{"formula": "pseudomorphic 2 ML Pd/W(110)", "xc": "r2SCAN+rVV10", "remark": "the added element's arrangement is assumed", "first moment of the d-projected DOS of top-layer Pd, relative to the Fermi level [eV]": -1.64}
{"formula": "bixbyite In2O3", "sg": "Ia-3", "case": "barium-on-indium substitution (Ba_In), Wyckoff 8a site, 6-fold coordinated by O, mean neighbour distance 2.18 Å", "xc": "DFT-r2SCAN", "number of unpaired electrons per defect of charge 0": 1, "number of unpaired electrons per defect of charge -1": 0.0}
{"formula": "a-HfO2 with a surface OH coverage of 6.7 per nm²", "case": "reaction BCl3 → BCl2* + Cl*, surface cell area 1.19 nm²", "xc": "r2SCAN+rVV10", "remark": "one patch of a glass that a learned potential made; other bonds change too", "length of the B-O bond created by the reaction, measured in the product [angstrom]": 1.32, "length of the Cl-Hf bond created by the reaction, measured in the product [angstrom]": 2.63}
{"formula": "second transition state in the aqueous cleavage of the Si-O bond of Si(CH2Cl)(OH)2-OSiH3 (a cluster model of a low-k film or a silane's monolayer) by HF", "case": "3 further explicit waters, etchant at 1 mol/L, associative path; at this point: H transfer", "xc": "B3LYP-D4/C-PCM", "Si–O_LG distance (LG: leaving group) [angstrom]": 1.869, "magnitude of the unstable-mode frequency [cm^-1]": 419}
{"formula": "polar orthorhombic (Pca21) ZrO2 with Gd on 6.25% of the cation sites and compensating vacancies on 1.56% of the O sites", "case": "(001) film at -1% biaxial strain, one quasi-random Zr30Gd2O63 cell, uniform polarization reversal through the tetragonal structure", "xc": "HSE06 on r2SCAN+rVV10 geometries", "remark": "not checked against measurements", "energy barrier to polarisation reversal, ΔE_b [meV per formula unit]": 27.6}
{"formula": "amorphous phase of CaMgSi2O6", "case": "reaction Mg-O + H2O → Mg-OH + H-O of one molecule with one Mg-O bond, at one 1.97 Å bond picked as typical, with the attacked Mg bonded to 6 O, and the leaving O to 1 Si, 1 Mg and 1 Ca at angles of 101° and 129° to the bond", "xc": "rev-vdW-DF2 on r2SCAN+rVV10 geometries", "remark": "barely checked against measurements; a learned potential made the glass; other bonds change too; probably about 0.2 eV too low, to judge by coupled cluster on molecules; the search is unsure in glasses with a metal; the attacked bond doesn't fully break", "relative TS energy ΔE_TS (w.r.t. the gas-phase reactant and guest-free glass) [eV]": 0.41}
{"formula": "a-Al2O3 with a surface OH coverage of 7.2 per nm²", "case": "reaction [CH3O3S]* + MoCl5 → Cl* + [CH3O3S]MoCl4 at a full inhibitor layer of methanesulfonic acid (bound by MeSO3H + OH* → CH3SO3* + H2O; 3.6 per nm²), less one molecule per cell,, 10 Pa gas pressure, 1.11 nm² cell", "xc": "transition-state theory on HSE06-D3(BJ)//r2SCAN+rVV10", "remark": "not checked against measurements; from a constrained structure, not a true saddle; one patch of a glass that a learned potential made; the slab has a lower form; with estimated vibrations", "log10[k(400 °C)/s⁻¹] for the adsorbed precursor state reacting": 5.9}
{"formula": "a-TiO2 with a surface OH coverage of 4.1 per nm²", "case": "bis(ethylcyclopentadienyl)ruthenium adsorbed on a full inhibitor layer of butanethiol (bound by BuSH + OH* → C4H9S* + H2O; 2.7 per nm²), 10 Pa gas pressure, 1.46 nm² cell", "xc": "transition-state theory on optB88-vdW//r2SCAN+rVV10", "remark": "not checked against measurements; one patch of a glass that a learned potential made; with estimated vibrations", "log10 of the equilibrium fractional coverage by the intact molecule at 250 °C, ignoring reactions": -4.2}
{"formula": "non-crystalline InGaZnO4 formed by cooling at 270 kelvin per picosecond", "case": "In atom (bonded to 6 O; 3.58 Å from the defect) at an O vacancy (charge +2; the missing O was bonded to 1 In, 1 Ga and 1 Zn; nearest metals Zn at 1.7 Å, In at 2.1 Å, Ga at 2.9 Å, Zn at 3.2 Å and Zn at 3.5 Å)", "xc": "LAK on r2SCAN geometries", "remark": "such values missed their lab check, which had only other elements; a learned potential made the glass; includes a lasting rearrangement of the glass", "nuclear quadrupole interaction constant C_Q(¹¹⁵In) [MHz]": 175}
{"formula": "YCu2Sn2", "sg": "P4/nmm", "case": "r²SCAN geometry", "xc": "r2SCAN + Boltzmann transport with a constant mean free path", "remark": "this method missed its lab check; the bands' parts of the mean Hall coefficient nearly cancel, so unequal scattering could change even its sign", "ordinary Hall effect (OHE) coefficient in a weak a-axis magnetic field at 295 K (negative for electrons) [×10⁻¹⁰ m³/C]": 1.59, "weak-field ordinary Hall constant at 295 K for a c-axis field (positive if hole-like) [×10⁻¹⁰ m³/C]": 2.75, "ordinary Hall effect (OHE) coefficient averaged over orientations at 295 K (weak field, negative for electrons) [×10⁻¹⁰ m³/C]": 1.98}
{"formula": "dissociation of adsorbed Ta(NH)Cl to adsorbed TaCl and NH on N-terminated ε-TaN(10-11)", "xc": "harmonic transition-state theory on optB88-vdW//rev-vdW-DF2", "remark": "the same calculation in rev-vdW-DF2 missed its lab check on barriers; the saddle has no imaginary mode on a rigid slab", "log10 of the forward rate coefficient in s⁻¹ at 200 °C": 4.2, "log10 of the forward rate coefficient in s⁻¹ at 300 °C": 5.7, "log10 of the forward rate coefficient in s⁻¹ at 400 °C": 6.7, "log10(k_rev/s⁻¹) at 300 °C, per site at unit coverages": 7.9}
{"formula": "interstitial H in amorphous In-Zn-O with an In/Zn atomic ratio of 1/3", "case": "simulation cell of 153 atoms, sample ID 2", "xc": "HSE06 + transition-state theory with r2SCAN prefactors", "remark": "a learned potential made the glass; the activation energy is too high, to judge by measurements", "log₁₀ D_q (cm² s⁻¹), q = +1, at 100 °C": -20.9, "log₁₀ D_q (cm² s⁻¹), q = +1, at 200 °C": -16.5, "log₁₀ D_q (cm² s⁻¹), q = +1, at 300 °C": -13.7, "log₁₀ D_q (cm² s⁻¹), q = +1, at 400 °C": -11.7}
{"formula": "zinc-blende SiGe", "case": "fluorine-phosphorus pair (F_i–P_Ge), atomically ordered alloy, defect with charge q = 0", "xc": "DFT-r2SCAN", "remark": "such values missed their lab check; one k-point can split like atoms by about 0.3 eV; the frozen core may make Si's shifts 10 to 20% too large", "initial-state Si 2p core-level shift ΔE_B with respect to the perfect crystal for the atom at 0.5 Å from the defect centre [eV]": 0.51, "Si 2p ΔBE (initial state, defective minus perfect crystal, 3-atom average at 3.8 Å from the defect center) [eV]": 0.47, "Si 2p ΔBE (initial state, defective minus perfect crystal, 3-atom average at 4.0 Å from the defect center) [eV]": -0.08}
{"formula": "gaseous PtBr2", "case": "name: platinum dibromide", "xc": "binary-encounter-Bethe (BEB) theory on Hartree-Fock orbitals with an ωB97M-V threshold", "remark": "not checked against measurements; Hartree-Fock's electronic state may differ from DFT's", "Maxwell-averaged electron ionisation rate coefficient ⟨σv⟩ at T_e = 2 eV [m³/s]": 3e-16, "Maxwell-averaged electron ionisation rate coefficient ⟨σv⟩ at T_e = 3 eV [m³/s]": 2.7e-15, "Maxwell-averaged electron ionisation rate coefficient ⟨σv⟩ at T_e = 5 eV [m³/s]": 1.8e-14, "Maxwell-averaged electron ionisation rate coefficient ⟨σv⟩ at T_e = 10 eV [m³/s]": 9.3e-14}
{"formula": "gaseous Rh(NH3)", "case": "name: amminerhodium", "xc": "PBE0-D3(BJ)//ωB97X-D3(BJ)", "electronic energy of the quartet relative to the doublet [eV]": 0.32}
{"formula": "adsorbate-free Al(111)", "case": "C atom (bonded to 2 H, C and S) of intact adsorbed EtSH, coverage 0.91 × 10¹⁴ cm⁻²", "xc": "RPBE ΔSCF on r2SCAN+rVV10 geometries", "remark": "not checked against measurements", "core-level C 1s binding-energy shift (relative to C bonded to 2 H, C and S in gaseous EtSH, after adding the adsorbate-free surface's work function) [eV]": -1.70}
{"formula": "amorphous In-Ga-Zn-O (In:Ga:Zn = 5:1:6)", "case": "In atom (bonded to 5 O and 1 H; to 6 O without the defect; 1.84 Å from the defect) at an O vacancy holding one H (charge -1; as H on metal; the missing O was bonded to 1 In and 3 Zn; nearest metals Zn at 1.6 Å, Zn at 1.8 Å, In at 2.0 Å, Zn at 2.2 Å and Zn at 3.1 Å)", "xc": "HSE06 on r2SCAN geometries", "remark": "such values missed their lab check, which had only other elements; a learned potential made the glass; it may ionize in a larger cell; metals trap two of the electrons, and in HSE06 such forms are almost never as stable as charge +1", "nuclear quadrupole interaction constant C_Q(¹¹⁵In) [MHz]": 119}
{"formula": "dangling bond of C3≡Si• type near the SiO2 interface with both polar faces of 4H-SiC (model 3)", "case": "0.6 Å into the 4H-SiC from interface 1, the Si face, (0001), of 4H-SiC against SiO2, total charge 0, reaction: Si• + H2 → Si-H + H", "xc": "DFT-HSE06", "remark": "one path at one site in one model; the released atom ends up bonded, not free; this method missed its lab check", "backward barrier [eV]": 2.21}
{"formula": "TiCl2", "sg": "R3m", "xc": "rev-vdW-DF2", "maximum phonon frequency without non-analytical term correction (NAC) [cm^-1]": 395, "zero-point vibrational energy (ZPVE) [eV per atom]": 0.045, "phonon entropy at 298 K per mole of formula units [J/(mol K)]": 73.8}
{"formula": "HfZrO4", "sg": "Pc", "case": "Pt on Hf's site, net spin 1 μB at charge -3 and 0 μB at charge -4", "xc": "DFT-HSE06", "remark": "it has rearranged away from the named sites; one charge is never the lowest (negative U); one vibration describes it poorly; such values missed their lab check", "S (q = -3, from the q = -4 geometry)": 94, "effective phonon energy ħΩ in charge state -3, along the -3/-4 configuration coordinate [meV]": 13, "S (q = -4, from the q = -3 geometry)": 70, "effective phonon energy ħΩ in charge state -4, along the -3/-4 configuration coordinate [meV]": 18}
{"formula": "LiPt", "sg": "P-6m2", "xc": "RPBE + Boltzmann transport", "remark": "the same calculation in r2SCAN missed its lab check", "electron mean free path in the a direction at 295 K, as the ρλ product over the electron-phonon resistivity [nm]": 20.5, "phonon-limited electron mean free path at 295 K along the c axis, calculated as ρλ divided by the phonon-limited resistivity [nm]": 28.0, "λ_e along a (current-weighted, T = 295 K) [nm]": 21.8, "electron mean free path along [001], weighted by contribution to the current, at 295 K [nm]": 28.9}
{"formula": "amorphous Ga2O3", "case": "Ga atom (bonded to 4 O; 3.39 Å from the defect) at an O vacancy holding two H (charge 0; as two H on metals; the missing O was bonded to 3 Ga; nearest metals Ga at 1.6 Å, Ga at 1.8 Å, Ga at 2.7 Å, Ga at 2.8 Å and Ga at 3.4 Å)", "xc": "LAK on r2SCAN geometries", "remark": "such values missed their lab check; a learned potential made the glass", "quadrupole interaction constant C_Q of the ⁷¹Ga nucleus [MHz]": 35.0}
{"formula": "4H-SiC", "case": "arsenic-on-silicon substitution (As_Si), lowest-energy configuration for each charge state", "xc": "DFT-r2SCAN", "remark": "not checked against measurements", "V_rel (q = +1, E_F = VBM) [Å^3]": 2.1, "relaxation volume in charge state +1 with the Fermi level at the conduction band minimum [Å^3]": 2.5, "dΔE_f/dε for (001) in-plane biaxial strain (positive in tension), q = +1, ε_F = 0 at the VBM [meV/%]": -87, "slope of defect formation energy vs. tensile strain, uniaxial stress along [100], charge +1, Fermi level at the valence band edge [meV/%]": -35}
{"formula": "(101)-oriented α-cristobalite SiO2 with single ≡Si–OH groups at a surface concentration of 4.9 nm⁻²", "case": "reaction O-H* + RuO4 → O-RuO3(OH)*, 10 Pa gas pressure, 1.63 nm² cell", "xc": "transition-state theory on rev-vdW-DF2//r2SCAN+rVV10", "remark": "this method missed its lab check on sticking probabilities", "Arrhenius activation energy of the surface reaction starting from the adsorbed state at 250 °C [eV]": 1.12, "log10[k(250 °C)/s⁻¹] for the adsorbed precursor state reacting": 1.0, "log10(k_rev/s⁻¹) at 250 °C": 11.3, "lg(r_f / s⁻¹) per site, reverse reaction excluded, T = 250 °C": -7.8}
{"formula": "SiMe3(NMe2) adsorbed on TiN(111), with a full layer of O in the places of the next N, and H on one O in three", "case": "1.08 intact molecules per nm²", "xc": "r2SCAN+rVV10", "remark": "not checked against measurements; an idealized termination", "adsorption energy (negative if bound) [eV]": -1.21}
{"formula": "SiOₓ glass (x = 1.75, simulated as Si40O70)", "case": "reaction Si-O + H2O → Si-OH + H-O of one molecule with one Si-O bond, at one 1.64 Å bond picked for a low transition state and for a low product, with the attacked Si bonded to 3 O and 1 Si, and the leaving O to 2 Si at an angle of 139° to the bond", "xc": "r2SCAN+rVV10", "remark": "barely checked against measurements; the glass is a bond-switching model; probably about 0.2 eV too low, to judge by coupled cluster on molecules", "relative TS energy ΔE_TS (w.r.t. the gas-phase reactant and guest-free glass) [eV]": 0.40, "activation energy relative to the molecule's lowest-energy state next to the bond [eV]": 0.83}
{"formula": "gaseous GeH3(NEtMe)", "case": "name: (ethylmethylamino)germane", "xc": "CCSD(T)//ωB97X-D3(BJ)", "remark": "not checked against measurements", "VIE [eV]": 8.32, "adiabatic ionisation energy [eV]": 7.71}
{"formula": "gaseous Pd(MeCp)(allyl)", "xc": "ωB97M-V//PBE0-D3(BJ)", "ground-state spin multiplicity, M = 2S + 1": 1}
{"formula": "RuAl", "sg": "Pm-3m", "case": "Sc on Ru's site at the antiphase boundary on (110), with a shift of 1/2[1-11], after sliding sideways from the ideal structure", "xc": "PBEsol on r2SCAN geometries", "remark": "not checked against measurements", "ΔE_seg (site adjacent to the fault plane, nearest position, negative = segregation favored) [eV]": 0.055, "segregation energy at the lowest-energy site near the fault (negative = bound) [eV]": -0.034}
{"formula": "fourth intermediate in the aqueous cleavage of the Ti-O bond of Ti(OH)3-OTi(OH)3 (a cluster model of TiO2) by H2O2 (keeping its O-O bond)", "case": "3 further explicit waters, etchant at 1 mol/L, a path on which the metal first binds the new group; at this point: with the bond whole and a new group other than water on the metal", "xc": "ωB97M-V/SMD//B3LYP-D4", "Ti-O Wiberg bond order (bond to the leaving group)": 0.37, "q_IAO(central Ti) [e]": 1.43, "IAO atomic charge on the departing O atom [e]": -0.81}
{"formula": "amorphous In-Ga-Zn oxide (In:Ga:Zn = 3:1:2)", "case": "O atom (bonded to 3 In and 1 Zn; 2.72 Å from the defect) at interstitial H (charge -1; as a hydroxyl; nearest metals Zn at 2.4 Å, Zn at 2.4 Å, Zn at 2.5 Å, In at 2.8 Å and In at 2.9 Å)", "xc": "DFT-r2SCAN", "remark": "not checked against measurements; a learned potential made the glass; metals trap two of the electrons, and in HSE06 such forms are almost never as stable as charge +1; without the cell's charged background, about 0.2 eV higher per unit of positive charge; with the core hole its sign may differ", "O 1s BE shift (initial state only) vs. mean O BE of the defect-free film [eV]": 0.07, "ΔE_B(O 1s, initial state) with respect to the same site in the defect-free cell [eV]": -0.31}
{"formula": "β-LiPb", "sg": "Pm-3m", "case": "r²SCAN geometry", "xc": "HSE06 + Boltzmann transport with a constant mean free path", "remark": "the same calculation in r2SCAN missed its lab check; the lattice has imaginary phonons at 295 K in one or more functionals", "normal Hall coefficient at 295 K (low field, negative for n-type conduction) [×10⁻¹⁰ m³/C]": -0.104}